Computed values

Calculations on gaseous PdCl2⁺ (quartet, cation of: palladium dichloride) with B2GP-PLYP-D3(BJ)//ωB97X-D3(BJ) (remark: the doublet is spin-contaminated, so the true gap may differ much) yield an electronic energy of the doublet relative to the quartet of 0.19 eV.
With r2SCAN-D4//ωB97X-D3(BJ), we obtain for gaseous Co(MeCp)⁺ (quartet, cation of: (methylcyclopentadienyl)cobalt) (remark: the doublet is spin-contaminated, so the true gap may differ much) an electronic energy of the doublet relative to the quartet of 0.20 eV.
Calculations on gaseous WHCl3⁻ (quartet, anion of: trichlorohydridotungsten) with B2GP-PLYP-D3(BJ)//ωB97X-D3(BJ) (remark: the doublet is spin-contaminated, so the true gap may differ much) yield an electronic energy of the doublet relative to the quartet of 0.40 eV.
Calculations on gaseous MoFCl3⁻ (quartet, anion of: trichlorofluoromolybdenum) with r2SCAN-D4//ωB97X-D3(BJ) (remark: the doublet is spin-contaminated, so the true gap may differ much) yield an electronic energy of the doublet relative to the quartet of 0.50 eV.
With r2SCAN-D4//ωB97X-D3(BJ), we obtain for gaseous MoCl4⁻ (quartet, anion of: molybdenum tetrachloride) (remark: the doublet is spin-contaminated, so the true gap may differ much) an electronic energy of the doublet relative to the quartet of 0.48 eV.